Simulation summary

LuPb2 intermetallic (No. 139)
functional: r²SCAN
remark: elastically unstable
volumetric mass density: 11.7 g/cm^3

Sr6MgCu intermetallic (No. 38)
functional: r²SCAN
volumetric mass density: 2.77 g/cm^3

Pd4Au3Sb (palladium gold antimonide) (No. 139)
functional: r²SCAN
remark: elastically unstable
volumetric mass density: 14.2 g/cm^3

Ce6Mg23Sb (cerium magnesium antimonide) (No. 225)
functional: r²SCAN
volumetric mass density: 3.23 g/cm^3

LaAuZnAs2 (lanthanum gold zinc arsenide) (No. 156)
functional: r²SCAN
remark: elastically unstable
volumetric mass density: 8.03 g/cm^3

K2Mn(SO4)F3 (No. 60)
functional: r²SCAN+U
remark: elastically unstable
volumetric mass density: 2.88 g/cm^3
measured: density = 2.87 g/cm³ (single crystal, X-ray density)

BaZnIn2Al intermetallic (No. 119)
functional: r²SCAN
remark: elastically unstable
volumetric mass density: 5.82 g/cm^3

La2Cu4Zn3In intermetallic (No. 115)
functional: r²SCAN
volumetric mass density: 7.37 g/cm^3